ZrSe2/Ga2Se3 heterobilayer with polar α-In2Se3-type Ga2Se3, 1×1 on 1×1 cells, the polar layer strained to fit, as the polar layer's dipole switches from away from ZrSe2 to toward it
functional: r2SCAN+rVV10
remark: not checked against measurements; rough, as the gap is nearly or fully closed
change in total energy per unit area: 0.75 meV/Å²
change in conduction band offset (ZrSe2 CBM minus polar-layer CBM): -1.188 eV
mean electrostatic potential shift Δφ at the atoms of ZrSe2 minus that at the atoms of the polar layer: 1.185 V

Pt (111), bare, butanethiol adsorbed, 1.07 nm² cell, gas at 10 Pa
functional: transition-state theory on r2SCAN+rVV10
remark: its electronic state is in doubt
log10 of the equilibrium fractional coverage by the intact molecule at 250 °C, ignoring reactions: 0.0

hafnium dioxide (HfO2) (#14), cleavage along the (010) plane, baddeleyite structure, axes a < b < c, β = 100°, cut between atomic planes 0.08 Å apart, with O outermost on both sides
functional: HSE06 on r2SCAN geometries
remark: not checked against measurements; may depend on the slab's thickness; the slab may have begun to change phase, so it may depend on the thickness
relaxed work of separation W_sep in the 1×1 surface cell (both surfaces combined): 3.09 J m-2

oxygen-vacancy–nitrogen complex near the interface of an amorphous HfO2 film on amorphous InGa3Zn2O8, 2.0 Å into the amorphous HfO2 from interface 1
functional: HSE06
remark: one site in one model
net magnetic moment (spin only) in charge state +1: 0.00 μ_B
length of the shortest bond formed by the N atom, with O, charge state +1: 1.492 angstrom
Q(N) from IAO analysis, charge state +1: -0.71 e

β-trisilicon tetranitride (#176), As in an interstitial position, charge +2, 1 unpaired electron
functional: HSE06
As–N interatomic distance (6 closest N neighbours): 2.45 angstrom

Cu(acac)2 adsorbed on Al-terminated θ-CuAl2(001) precovered with 10.9 O per nm², 1.83 nm² cell, acac: acetylacetonate
functional: optB88-vdW//rev-vdW-DF2
remark: the same calculation in rev-vdW-DF2 missed its lab check on clean surfaces; the surface itself rearranges; the layer rearranges into a lower form than its reference; an adsorbed state may be short-lived; it may split as it lands
adsorption energy E_ads (negative = bound): -4.69 eV

aqueous conversion of [BaF(OH)(H2O)7] (distorted tricapped trigonal prismatic, singlet) to [BaF(OH)(H2O)5] (capped trigonal prismatic, singlet), balanced by liquid water
functional: LC-ωPBE-D3(BJ)/SMD//B3LYP-D4 with no outer waters
remark: not checked against measurements
standard ΔG at 25 °C: -13.1 kJ/mol

AlMe3 adsorbed on bare wurtzite ZnO(10-10), coverage 0.75 per nm², intact
functional: HSE06-D3//r2SCAN+rVV10
remark: not checked against measurements; counts from the monomer, though the vapour can be largely dimers; at best metastable, as a reacted form is lower in r2SCAN+rVV10
adsorption energy (negative if bound): -2.57 eV

amorphous InGaZnO4 generated with a cooling rate of 270 K/ps, Ga atom (bonded to 4 O; to 5 O without the defect; 2.21 Å from the defect) at an O vacancy (charge +2; the missing O was bonded to 1 In, 1 Ga and 2 Zn; nearest metals Ga at 2.2 Å, In at 2.4 Å, Zn at 2.7 Å, Zn at 2.9 Å and Ga at 3.3 Å)
functional: HSE06 on r2SCAN geometries
remark: such values missed their lab check; a learned potential made the glass
nuclear quadrupole coupling constant C_Q of ⁷¹Ga: 17.6 MHz

Ge(100)-(2×1), with one H on each dimer atom, band of the rock of CH2 bonded to C and N (mixed with the rock of CH3 bonded to C; rock of CH3 bonded to N; the higher in wavenumber of 2 such; 2 modes per cell) at the reacting site after the step Ge-H* + Hf(NEtMe)4 → Ge-Hf(NEtMe)3* + HNEtMe, 1.3 nm² cell
functional: r2SCAN+rVV10
remark: the product may have lower forms
intensity-weighted mean harmonic frequency: 1157 cm^-1

O-deficient orthorhombic Pca2_1 ZrO2 with uncompensated vacancies on 3.12% of the O sites, stress-free, Zr32O62 cell, uniform polarization reversal through the tetragonal structure
functional: r2SCAN+rVV10
remark: not checked against measurements
ferroelectric switching barrier: 43.7 meV per formula unit
total energy change on polarization reversal with the dopant configuration frozen: 0.1 meV per formula unit
spontaneous polarization P_s (half the switched charge along c): 55.6 μC cm⁻²

α-cristobalite SiO2(101) surface with 4.9 single silanol groups per nm², Hf atom (in Cl2HHf; bonded to H and 2 Cl, and to 2 O of the surface) of the adsorbed product of the step O-HfCl3* + H2 → O-HfHCl2* + HCl (earlier: HfCl4 binds at O-H and loses Cl as HCl), coverage 0.61 per nm²
functional: HSE06 ΔSCF on r2SCAN+rVV10 geometries
remark: its lab check passed, but had no case like this; its calibration, in a metal, may not carry over; the product may have lower forms; less sure for a transition metal in a compound
hafnium 4f7/2 ionisation energy referred to the adsorbate-free surface's vacuum level after calibration against a single measured line: 22.76 eV

gaseous SH(NEtMe)⁺, doublet, cation of: (ethylmethylamido)hydridosulfur
functional: ωB97X-D3(BJ)
Hirshfeld charge q(S): 0.32 e
net Hirshfeld charge on the single-atom hydrogen ligand of the central sulfur: 0.12 e
Hirshfeld group charge of the methylethylamido (NMeEt) ligand: 0.56 e
spin population (Hirshfeld) of the sulfur atom: 0.40
integrated spin density on the monoatomic H ligand of the central S (Hirshfeld partitioning): 0.01
Hirshfeld ρ_spin(NEtMe): 0.59

amorphous Ga-Zn-O with Ga:Zn = 5:1, Ga atom (with a share of the trapped electrons; neighbours O at 1.90, 1.92 and 1.93 Å; nearest metal Ga at 2.45 Å; 1.87 Å from the defect) at an O vacancy (charge 0; the missing O was bonded to 3 Ga; nearest metals Ga at 1.5 Å, Ga at 1.9 Å, Ga at 2.5 Å, Ga at 3.1 Å and Ga at 3.5 Å)
functional: LAK ΔSCF on r2SCAN geometries
remark: not checked against measurements; a learned potential made the glass
Ga 2p BE shift vs. mean Ga BE of the defect-free film: -0.53 eV

gaseous Ni(EtCp), name: (ethylcyclopentadienyl)nickel
functional: PBE0-D3(BJ)//ωB97X-D3(BJ)
remark: not checked against measurements; a ground state's spin is unsure
EA_adiab: 0.73 eV
first VDE of the corresponding monoanion: 0.94 eV

cobalt metal (Co) (#194), freestanding 0.4 nm (0001) film, 2 atomic layers
functional: RPBE on rescaled PBEsol geometries
largest local magnetic moment on any atom: 1.74 μ_B
summed site magnetic moments Σm_i per 2-atom cell: 3.48 μ_B

hexafluoroacetylacetone (enol) adsorbed on amorphous Al2O3 with 7.2 OH per nm², coverage 0.90 per nm², intact
functional: r2SCAN+rVV10
remark: one small patch, and a learned potential made the glass; the surface is metastable, as it has a lower form
surface distortion energy: 0.53 eV
adsorbate strain energy (distortion/interaction analysis): 0.77 eV
interaction energy between the distorted adsorbate and distorted surface: -2.68 eV
E_ads,nl (nonlocal dispersion part of the adsorption energy): -0.47 eV

Mo (110), bare, reaction MoCl5 → MoCl4* + Cl* at a full inhibitor layer of butanal (bound by butanal → C4H7O* + ½ H2; 5.9 per nm²), less one molecule per cell,, 1.54 nm² cell
functional: optB88-vdW//r2SCAN+rVV10
remark: not checked against measurements; other bonds change too; the inhibitors move aside, over an unknown barrier
reaction energy with the products still adsorbed, referenced to the separated reactants: -2.21 eV

NH3 adsorbed on the Co/Si termination of CoSi2(110)
functional: detailed balance with unit sticking on rev-vdW-DF2
remark: this method missed its lab check on binding energies
log10(k_d/s⁻¹) for desorption at 200 °C: 5.5
log10(k_d/s⁻¹) for desorption at 300 °C: 7.2
log10(k_d/s⁻¹) for desorption at 400 °C: 8.3

Nb-N bond-breaking reaction in wet etching of an oxidized niobium nitride surface (modeled as the cluster NbO(OH)2-NHNbO(OH)2) by aqueous HCl, 3 further explicit waters, etchant at 1 mol/L, its parts already together, a path on which the metal first binds the new group
functional: ωB97M-V/SMD//B3LYP-D4
remark: this method missed its lab check; includes the metal's uptake of water; the metal may hold too few waters; forms with a further bridge, which can be much lower, were left out
Gibbs free energy of association of the separated reactants into the reactant complex at 25 °C: -85.0 kJ/mol
Gibbs free energy change at 25 °C from the separated reactants to transition state 1 (Nb-Cl bond-forming step): -62.9 kJ/mol
G_rel of the intermediate after coordination of a new non-water ligand to the metal and before bond cleavage (25 °C, reference: separated reactants): -90.7 kJ/mol
Gibbs free energy of the product complex relative to the separated reactants at 25 °C: -123.7 kJ/mol

subsurface oxygen occupying an interstitial position in Rh(100), the most weakly bound atom of an adsorbed layer of 10.4 O atoms/nm² (6 per cell), with the others left on the surface, most stable site up to 2.15 Å deep
functional: rev-vdW-DF2
remark: the layer reconstructs the surface, and other reconstructions may be lower
O vibrational frequency (lowest of three modes, frozen lattice): 321 cm^-1
frequency ν of the second stiffest of the three localized O modes with the host held fixed: 465 cm^-1
largest of the three oxygen vibration frequencies in the rigid-lattice approximation: 547 cm^-1

N-incorporated SiO2 on Si(001), Si atom (bonded to 1 N at 1.76 Å and 3 Si at 2.35 to 2.52 Å; 1.2 Å into the Si from the interface) in a stack
functional: r2SCAN ΔSCF on HSE06 geometries
remark: atoms' shifts narrowly missed their lab check; one small model of the interface; the frozen core made Si's shifts 12% too large in test molecules
Si 2p binding energy shift relative to the average inside the Si layer: 0.82 eV

reaction [VO(OH)3] + C2H2O4 ⇌ [VO(C2O4)(OH)(H2O)2] in aqueous solution, ligand, in any protonation state: oxalate
functional: LC-ωPBE-D3(BJ)/SMD//B3LYP-D4 with no outer waters
remark: not checked against measurements, and ωB97M-V/SMD's mean absolute error on binding constants is 8.1 log units
log K at 25 °C: -0.7

an In vacancy with added H near the interface of amorphous HfO2 on amorphous In3GaZn2O8, 3.2 Å into the amorphous In3GaZn2O8 from interface 1
functional: r2SCAN
remark: one site in one model; includes a wider rearrangement of the stack; not checked against measurements
H binding energy relative to interstitial H 6.3 Å into a-In3GaZn2O8, positive if bound, E_F at the VBM of a-In3GaZn2O8: 0.37 eV